Q: What does B2GP-PLYP-D3(BJ)//ωB97X-D3(BJ) give for gaseous HfMe4 (name: tetramethylhafnium) (remark: not checked against measurements; the ion is at best metastable)?
A: The adiabatic electron affinity is -0.31 eV and the anion vertical detachment energy is 0.53 eV.

Task: estimate the B2GP-PLYP-D3(BJ)//ωB97X-D3(BJ) result for gaseous LuCl (name: lutetium monochloride) (remark: not checked against measurements; includes a large, rough spin-orbit shift; more diffuse functions might bind the anion more).
Answer: adiabatic electron affinity 0.23 eV and anion vertical detachment energy 0.23 eV

Task: estimate the PBE0-D3(BJ)//ωB97X-D3(BJ) result for gaseous SO2F (name: fluorodioxosulfur) (remark: this method's mean absolute error is over its lab check's limit).
Answer: adiabatic electron affinity 3.67 eV

Task: estimate the ωB97M-V//ωB97X-D3(BJ) result for gaseous Mo(EtCp)2H2 (name: bis(ethylcyclopentadienyl)dihydridomolybdenum) (remark: not checked against measurements; the ion is at best metastable).
Answer: adiabatic electron affinity -0.50 eV and anion vertical detachment energy 0.67 eV

Task: estimate the ωB97M-V//ωB97X-D3(BJ) result for gaseous SiI(NMe2)3 (name: tris(dimethylamino)iodosilane) (remark: not checked against measurements; the ion is at best metastable; a dipole-bound anion wouldn't show in this basis).
Answer: adiabatic electron affinity -0.30 eV

Task: estimate the PBE0-D3(BJ)//ωB97X-D3(BJ) result for gaseous SiH3(SMe) (name: (methanethiolato)silane) (remark: not checked against measurements; the ion is at best metastable).
Answer: adiabatic electron affinity (the anion is in loosely held pieces) -0.09 eV and anion vertical detachment energy (the anion is in loosely held pieces) 3.16 eV

Q: What does PBE0-D3(BJ)//ωB97X-D3(BJ) give for gaseous HfF2(NMe2)2 (name: bis(dimethylamido)difluorohafnium) (remark: not checked against measurements; the ion is at best metastable; a dipole-bound anion wouldn't show in this basis)?
A: The adiabatic electron affinity is -0.18 eV.

Task: estimate the ωB97M-V//ωB97X-D3(BJ) result for gaseous ZnEt2(PMe3) (name: diethyl(trimethylphosphine)zinc) (remark: not checked against measurements; the ion is at best metastable; a dipole-bound anion wouldn't show in this basis).
Answer: adiabatic electron affinity (the anion is in loosely held pieces) -0.59 eV